First-principles data

Compound & Symmetry & Case & Theory & Remark & Result \\
\hline
inverse perovskite AlYb$_{3}$C & - & keeping the Yb$_{3}$InC lattice & BEEF-vdW & - & reflectance at 589 nm 42.12 %; refractive index at 589 nm 1.266; extinction coefficient at 589 nm 1.901; refractive index at 193 nm 0.657; extinction coefficient at 193 nm 1.052 \\
pyrochlore Pt$_{2}$Lu$_{2}$O$_{7}$ & - & - & HSE06+BSE & - & reflectance at 589 nm 19.89 %; refractive index at 589 nm 2.610 \\
Fe6GaGe & P-6m2 & -3% biaxial strain in the (0001) plane, other dimensions held & DFT-PBEsol & - & reflectance at 589 nm 62.98 %; refractive index at 589 nm 2.991; extinction coefficient at 589 nm 4.048; refractive index at 193 nm 1.858; extinction coefficient at 193 nm 1.993 \\
Sr$_{2}$OTe & P4/nmm & - & G0W0+BSE & - & reflectance at 589 nm 17.04 %; refractive index at 589 nm 2.406 \\
SnInAu$_{6}$ & Cmmm & - & r2SCAN-L & - & reflectance at 589 nm 72.53 %; refractive index at 589 nm 1.732; extinction coefficient at 589 nm 4.215; refractive index at 193 nm 1.175; extinction coefficient at 193 nm 1.722 \\
ordered Sn$_{0.5}$Si$_{0.5}$C$_{3}$ & Amm2 & +2% [010] uniaxial strain, lateral dimensions fixed & mBEEF & doubtful: the k-mesh, or the interpolation on it, may be too coarse & reflectance at 589 nm 15.78 %; refractive index at 589 nm 1.365; extinction coefficient at 589 nm 0.943 \\
AgSc$_{2}$ & I4/mmm & - & DFT-PBEsol & - & reflectance at 589 nm 60.38 %; refractive index at 589 nm 1.983; extinction coefficient at 589 nm 3.336; refractive index at 193 nm 1.844; extinction coefficient at 193 nm 1.676 \\
VIn$_{2}$F$_{6}$ & C2/m & - & DFT-PBEsol & - & reflectance at 589 nm 12.45 %; refractive index at 589 nm 2.057; extinction coefficient at 589 nm 0.228; refractive index at 193 nm 1.438; extinction coefficient at 193 nm 0.984 \\